1. MeOH adsorbed on bare tetragonal W2N(001), of the β-Mo2N type, coverage 0.68 per nm², intact: RPBE (remark: the surface is metastable, as it has a lower form) shortest bond from adsorbate O to surface W 2.30 Å